Calculated properties

We ran r2SCAN on ZnIn2SnN4 [I-42m] and found that its B$_0$ is 144 GPa.

When MgGa2SiN4 [I-42m] is calculated with r2SCAN, the B$_0$ is 194 GPa.

When Co$_8$Pt$_3$ [C2/m] is calculated with r2SCAN, the B$_0$ is 218 GPa.

We ran r2SCAN on TeSe3O9 [Cc] and found that its B$_0$ is 22 GPa.